Calculated properties

Calculations on a Cl atom (in Cl3Hf; bonded to Hf) of reacted HfCl4 (split into Cl3Hf (on In and O) and Cl (on In)) on bare bixbyite In2O3(111) (coverage 0.56 per nm²) with r2SCAN+rVV10 (remark: other products may be lower) yield a length of the Cl–Hf bond of 2.32 Å and a z − z(top heavy atom of the adsorbate-free surface) of 2.7 Å.